* SrFeN2 in Cmce, +0.75% biaxial strain in the (100) plane: r2SCAN first-shell Fe bond distance (max.) 1.878 Å, perpendicular strain ε_⊥ along the (100) normal -0.535 %
* FeRhNi4 in Amm2: PBEsol first-shell Fe bond distance (max.) 2.583 Å